Simulation summary

Sr in place of Al at the 180° domain wall on (10-10) in wurtzite AlN, the zigzag inversion boundary IDB*, charge -1, one defect per 93 Å² of wall by HSE06 on r²SCAN+rVV10 geometries (remark: not checked against measurements; a deeper place may be missing; uncorrected for its images' field, which can attract the wall) => binding energy to the wall (positive if they attract) 0.087 eV
Sr on the Hf sublattice paired with a missing O atom at the 180° ferroelectric domain wall on (010) in polar orthorhombic (Pca2₁) Hf0.5Zr0.5O2, polar layers in register with no change of tetragonal pattern, alternating cation planes normal to c, complex with q = 0 at (0, 0, 0) and (0.25, -0.25, 0.25) referred to the non-polar parent cell, O site in 3-fold coordination, domain boundary area of 53 Å² per complex by r²SCAN+rVV10 (remark: not checked against measurements; the defect partly reverses its neighbours; the defect changes its form as the wall passes; a layer can be half reversed, so the wall's places are only nominal; the wall slides freely from some places; a lower form on the path isn't counted) => binding energy to the wall (positive if they attract) 0.483 eV
Y on the Hf sublattice paired with a missing O atom at the 180° ferroelectric domain wall on (010) in polar orthorhombic (Pca2₁) HfO2, tetragonal distortion in antiphase across a Pbca-like boundary, polar layers not offset, net charge +1, pair at nonpolar parent coordinates (0, 0, 0) and (-0.25, -0.25, -0.25), O site of coordination number 3, 53 Å² of boundary per pair by r²SCAN+rVV10 (remark: not checked against measurements; uncorrected for its images' field, which can attract the wall) => binding energy to the wall (positive if they attract) -0.013 eV, size of its energy difference between the two domains 0.680 eV
a proton bound to O at the 180° domain wall on (100) in polar orthorhombic (Pca21) Hf0.5Zr0.5O2, with the tetragonal pattern reversed and the polar layers in register, cations ordered in planes that alternate along c, charge +1, defect at (0.25, 0.75, 0.25) of the non-polar parent's cell, 3-fold O site, one defect per 51 Å² of wall by HSE06 on r²SCAN+rVV10 geometries (remark: not checked against measurements; uncorrected for its images' field, which can attract the wall) => binding energy to the wall (positive if they attract) 0.378 eV, size of its energy difference between the two domains 0.004 eV
Fe-for-Al substitution at the (10-10) 180° domain wall of wurtzite-structure AlN, IDB* zigzag inversion boundary, net charge 0 on the defect, defect density on the wall 1 per 93 Å² by PBEsol on r²SCAN+rVV10 geometries (remark: not checked against measurements) => binding energy to the wall (positive if they attract) 0.030 eV, size of its energy difference between the two domains 0.000 eV
Sc in place of Al paired with a vacancy of N at the 180° domain wall on (11-20) in wurtzite AlN, the armchair inversion boundary, charge +1, defect at (0.333, 0.667, 0) and (-0.333, 0.333, 0) of the non-polar parent's cell, one defect per 107 Å² of wall by r²SCAN on r²SCAN+rVV10 geometries (remark: not checked against measurements; uncorrected for its images' field, which can attract the wall) => binding energy to the wall (positive if they attract) 0.279 eV, size of its energy difference between the two domains 0.000 eV
Al dopant on the Zr site at the 180° (100) domain wall in orthorhombic Pca2_1 ZrO2, with the tetragonal pattern reversed and the polar layers in register, charge -1, defect at (0, 0, 0) of the non-polar parent's cell, one defect per 51 Å² of wall by r²SCAN on r²SCAN+rVV10 geometries (remark: not checked against measurements; the wall slides freely from some places; the wall is held partway through a step, so it depends on the defects' spacing; uncorrected for its images' field, which can attract the wall) => binding energy to the wall (positive if they attract) 0.225 eV
Sc in place of Al paired with O in place of N at the 180° domain wall on (11-20) in wurtzite AlN, the armchair inversion boundary, charge +1, defect at (0.333, 0.667, 0) and (-0.333, 0.333, 0) of the non-polar parent's cell, one defect per 107 Å² of wall by LDA on r²SCAN+rVV10 geometries (remark: not checked against measurements; uncorrected for its images' field, which can attract the wall) => binding energy to the wall (positive if they attract) 0.175 eV, size of its energy difference between the two domains 0.000 eV
Be in place of Al at the 180° domain wall on (10-10) in wurtzite AlN, the zigzag inversion boundary IDB*, charge -1, one defect per 185 Å² of wall by LDA on r²SCAN+rVV10 geometries (remark: not checked against measurements; uncorrected for its images' field, which can attract the wall) => binding energy to the wall (positive if they attract) 0.149 eV, size of its energy difference between the two domains 0.000 eV
B-for-Al substitution at the (11-20) 180° domain wall of wurtzite-structure AlN, IDB in the armchair configuration, defect charge q = 0, DW area of 107 Å² per defect by HSE06 on r²SCAN+rVV10 geometries (remark: not checked against measurements) => binding energy to the wall (positive if they attract) 0.218 eV, size of its energy difference between the two domains 0.000 eV
(10-10) 180° domain wall decorated with a gallium vacancy in wurtzite GaN, IDB* zigzag inversion boundary, net charge -3 on the defect, defect density on the wall 1 per 99 Å² by HSE06 on r²SCAN+rVV10 geometries (remark: not checked against measurements; uncorrected for its images' field, which can attract the wall) => binding energy to the wall (positive if they attract) 0.619 eV, size of its energy difference between the two domains 0.000 eV
C dopant on the Hf site at the 180° (010) domain wall in orthorhombic Pca2_1 Hf0.5Zr0.5O2, cations ordered in alternating (001) layers, Pbca-type wall reversing the tetragonal pattern but keeping polar-layer registry, q = 0 defect on the (0, 0, 0) site of the paraelectric parent cell, one per 53 Å² of wall by HSE06 on r²SCAN+rVV10 geometries (remark: not checked against measurements; the two domains differ here, though by symmetry they shouldn't) => binding energy to the wall (positive if they attract) -0.003 eV, size of its energy difference between the two domains 0.408 eV